Calculated properties

- Hf2SnPtS8 (P3m1): r²SCAN+rVV10 CBM effective mass 0.56 m₀
- BaCF (C2/m): WC CBM effective mass 0.90 m₀
- Zn2Hg3Te5 (I-4m2): HLE16 CBM effective mass 0.05 m₀
- HfTiN2S (I4mm): GLLB-SC (remark: doubtful) CBM effective mass 0.43 m₀
- LiSr2AgO4 (P4/mmm): TASK CBM effective mass 1.47 m₀
- BeCdSe2 (I-42d): r²SCAN+D4 CBM effective mass 0.19 m₀
- CsSnAlF6 (P1): AM05 CBM effective mass 1.07 m₀
- GaAl4N5 (I-4): r²SCAN+D3(BJ) (remark: doubtful) CBM effective mass 0.38 m₀
- InRhF6 (R-3): DFT (r2SCAN) CBM effective mass 2.12 m₀
- Ag2GeS3 (Cc): r²SCAN+SOC CBM effective mass 0.16 m₀
- CaMgGe (F-43m): hybrid DFT (HSE06) CBM effective mass 0.33 m₀
- KNaLi2Be4P4 (C2/m): DFT (PBEsol) CBM effective mass 0.42 m₀
- CuAl3As2Se2 (P-4m2): DFT (PBEsol) CBM effective mass 0.12 m₀
- Mg3ZnS2Te2 (Pmm2): rSCAN CBM effective mass 0.22 m₀
- LiCa2SbO (P4/mmm): DFT (PBEsol) (remark: doubtful: the gap is so narrow that the bands may be inverted) CBM effective mass 0.08 m₀
- BaMgO2 (Cmcm): DFT (PBEsol) CBM effective mass 0.55 m₀
- NaAuPbTe2 (P2/c): optB86b-vdW CBM effective mass 0.29 m₀
- Rb2GaAlO4 (I-4): TM CBM effective mass 0.38 m₀
- NaLiSn2Cl6 (R3): DFT (PBEsol) CBM effective mass 1.16 m₀
- Sr4SeTe3 (Cmmm): DFT (PBEsol) (remark: doubtful) CBM effective mass 0.34 m₀
- TiZr2S3Se3 (P3m1): rVV10 (remark: doubtful: the gap is so narrow that the bands may be inverted) CBM effective mass 0.84 m₀
- Rb2K2BeAs2 (R-3m): DFT (r2SCAN) CBM effective mass 0.29 m₀
- LiAgAl2Se4 (I-4): HSEsol CBM effective mass 0.20 m₀
- SiGe3S4Se4 (P1): r²SCAN+D3(BJ)-ATM CBM effective mass 1.23 m₀